- amorphous oxide of In and Zn in the atomic ratio 5:1, In atom (neighbours O at 2.15, 2.18, 2.19, 2.23, 2.29 and 2.45 Å; nearest metal Zn at 3.09 Å; 4.93 Å from the defect) at an O vacancy (charge +1; the missing O was bonded to 3 In; nearest metals In at 1.8 Å, In at 2.0 Å, In at 2.2 Å, In at 3.6 Å and In at 3.6 Å): r2SCAN (remark: a learned potential made the glass; this form is never the stable one in HSE06) net s spin on the atom (in its PAW sphere) 0.001 electrons, net p spin on the atom (in its PAW sphere) 0.001 electrons, net d spin on the atom (in its PAW sphere) 0.001 electrons
- α-cristobalite SiO2(101) with 4.9 Q³ silanols/nm², N atom (in a molecule with no bond to the surface; bonded to 2 C and Si; accepting an H bond from O) of intact adsorbed SiH(NMe2)3, areal coverage of 0.61 per square nanometer: r²SCAN+rVV10 bond length N-C 1.47 Å, bond length N-Si 1.77 Å, hydrogen-bond length from H to its acceptor (accepted from O) 1.62 Å, height above the adsorbate-free surface's top heavy atom 2.1 Å
- ferroelectric LiNbO3 (space group R3c), B on O's site: r2SCAN Bader charge of the B atom (defect charge +5) 2.42 e, Bader charge of the B atom (defect charge +3) 1.35 e, Bader charge of the B atom (defect charge +1) 0.91 e, Bader charge of the B atom (defect charge -1) -0.08 e, Bader charge of the B atom (defect charge -3) -1.37 e
- free-standing (011) slab of nonpolar orthorhombic (Pbcn) Hf0.5Zr0.5O2 with 5 cation layers, clean slab, Hf and Zr on alternating planes, indexed to a 4.9 × 5.7 × 5.2 Å bulk cell: r²SCAN+rVV10 (remark: not checked against measurements; only metastable; rough) energy of a triplet state above the singlet 4.7 eV
- second transition state in the aqueous cleavage of the Si-N bond of Si(NHSiH3)2(OH)-NHSiH3 (a cluster model of silicon nitride) by HF with HCl, 3 further explicit waters, etchant at 1 mol/L, its parts already together, associative path; at this point: H transfer: ωB97M-V/SMD//B3LYP-D4 Si-N Wiberg bond order (bond to the leaving group) 0.63, intrinsic atomic orbital charge on the central Si 1.80 e, intrinsic atomic orbital charge on the leaving N -1.08 e
- bare monoclinic HfO2(001), ordered monolayer of the carboxylic acid C19H38O2 (R-COOH → RCOO* + H*, R = octadecyl, H* on a surface anion), 3.79 molecules per nm², 1 per cell: r²SCAN+rVV10 on rev-vdW-DF2 geometries (remark: this kind of calculation missed its lab check; such changes were mostly too negative; includes a rearrangement of the surface) change in work function on coating (the step in the vacuum level, with no band bending) -1.83 eV
- the gas-phase dissociative electron attachment e⁻ + RuH(CO) → Ru(CO) + H⁻: ωB97M-V//ωB97X-D3(BJ) (remark: not checked against measurements) thermochemical threshold energy at 0 K 2.03 eV
- cubic Ir (space group #225), pair formed by an off-center O_Ir substitutional defect and an interstitial H atom, supercell size: 108 sites: r2SCAN (remark: not checked against measurements; may include binding to the vacancy beside O) binding energy (of the most stable configuration found, positive if they attract) 0.988 eV
- an adatom of S on free-standing monolayer SnS (puckered): r²SCAN+rVV10 + spin-orbit coupling (remark: such values missed their lab check) transition level above valence band (0/-2) 1.52 eV, transition level below conduction band (0/-2) 0.26 eV, transition level relative to the vacuum level (0/-2) -3.44 eV
- tetragonal MoSi2 (space group #139), Ru substituting for Mo at the (110) stacking fault, one half-crystal displaced by 1/4[1-11] relative to the other: RPBE on r²SCAN geometries (remark: not checked against measurements) segregation energy (on the site nearest the fault plane, negative if bound) -0.088 eV
- amorphous silicon nitride with excess silicon and 13 at.% incorporated H (SiN:H, simulated as Si52N56H16), reaction Si-H + HF → Si-F + H2 of one molecule with one Si-H bond, at one 1.49 Å bond picked for a low transition state, with the attacked Si bonded to 1 H, 2 N and 1 Si, and the leaving H to 1 Si, with the molecule beside it, before it reacts: r²SCAN+rVV10 (remark: the glass is a bond-switching model) Bader charge of the attacked Si 2.30 e, Bader charge of the leaving H -0.65 e, Bader charge of the molecule's F -0.82 e, Bader charge of the transferred H 0.74 e
- amorphous form of InGaZnO4, O atom (bonded to 1 In and 2 Ga; to 1 In, 2 Ga and 1 Zn without the defect; 2.49 Å from the defect) at an O vacancy holding one H (charge +1; as H on metal; the missing O was bonded to 2 In, 1 Ga and 1 Zn; nearest metals Ga at 1.7 Å, In at 2.4 Å, Zn at 2.6 Å, In at 2.8 Å and Zn at 3.2 Å): r2SCAN (remark: such values missed their lab check; a learned potential made the glass) quadrupole coupling C_Q of ¹⁷O 5.18 MHz, field-gradient asymmetry η 0.20